DFT results

Calculations on the (11-20) surface of PbAl2CaSi (#156) (d_slab = 4.3 Å) with DFT-LDA yield an electron affinity of 3.72 eV.

With r2SCAN meta-GGA, we obtain for the (110) surface of chalcopyrite GaCuS2 (d_slab = 5.6 Å) an electron affinity of 4.44 eV.